Computed values

Calculations on the band of the bend of GeH bonded to three Ge (4 modes per cell) beside the reacting site before the step BH3(g) → BH2* + H* (at two bonded surface atoms (bare Ge and bare Ge)) on otherwise H-covered Ge(110) (1.4 nm² cell) with rev-vdW-DF2 (remark: not checked against measurements) yield an IR band intensity per simulation cell (electric field along the surface normal) of 2.6 km/mol.
Calculations on Ga substituting for Hf near the a-HfO2/a-InGaZnO4 interface (within a-HfO2, 1.7 Å beyond interface 2, first shell of 6 O) with HISS (remark: one site in one model; a metastable level in HSE06; the same calculation in HSE06 missed its lab check) yield an E_t − E_v (0/-1), a-InGaZnO4 of 1.98 eV.